Calculated properties

Crystal & Case & Theory & Maximum displacement of the host atoms [Å] & Elastic strain energy stored in the host lattice [eV] \\
\hline
subsurface interstitial H under the Mo/Si-terminated tetragonal MoSi$_2$(110) surface & 1.9 H atoms/nm², lowest-energy site within 2.15 Å below the surface & rev-vdW-DF2 & 0.52 & 0.51 \\